Simulation summary

HSE06 gives the (1 0 0) MgSc₂Sn₂ surface in P4/mbm (3.7 Å film) a DOS within ~0.2 eV of E_F of 0.722 states/eV per atom.
TASK predicts that Br₄Cl₂IrK₂ in C2/m has a DOS within ~0.2 eV of E_F of 0.559 states/eV per atom, a DOS spin polarization near E_F of -96.54 % and a largest single-site spin moment (m_max) of 0.645 Bohr magnetons.
optB86b-vdW gives the (0 1 0) CrMo surface in Cmmm (8.5 Å film) a DOS within ~0.2 eV of E_F of 1.089 states/eV per atom.
N12 gives the (1 1 0) CoCuInSc surface in F-43m (8.8 Å film) a DOS within ~0.2 eV of E_F of 0.809 states/eV per atom and a largest single-site spin moment (m_max) of 0.001 Bohr magnetons.
HSE06 gives a thin film exposing the (10-10) face of InRuSc (about 11 Å thick (on the ordered crystal's own axes), with Si for the outermost In) a DOS within ~0.2 eV of E_F of 0.477 states/eV per atom.
HSE03 predicts that Cu₄Hf₃Si₂ in P-62m has a DOS within ~0.2 eV of E_F of 0.278 states/eV per atom.
HSE06 predicts that the (1 1 0) Ru₅Ta₄Zn surface in P4/mmm (4.5 Å film) (remark: doubtful) has a DOS within ~0.2 eV of E_F of 0.536 states/eV per atom.
r2SCAN+D3(BJ) predicts that the (1 0 1) AsIn₂Sb surface in P4/nmm (8.5 Å film) has a DOS within ~0.2 eV of E_F of 0.346 states/eV per atom.
r2SCAN+D3(BJ)-ATM+SOC gives the (10-10) surface of Sc6IrAs2 in P-62m (12.6 Å film) a DOS within ~0.2 eV of E_F of 1.022 states/eV per atom.
MS1 predicts that a thin film exposing the (110) face of CoGaGe (about 10 Å thick (on the ordered crystal's own axes)) has a DOS within ~0.2 eV of E_F of 0.610 states/eV per atom.
HSE06 predicts that the (11-20) CuIr₄RuW₂ surface in P3m1 (6.8 Å film) has a DOS within ~0.2 eV of E_F of 0.633 states/eV per atom.
optPBE-vdW gives V5Al3 in I-4m2 a DOS within ~0.2 eV of E_F of 0.724 states/eV per atom.